Within r2SCAN meta-GGA, Ge2 Hf1 Ni2 Ti1 [R3m] is found to have a V/N of 16 Å^3/atom.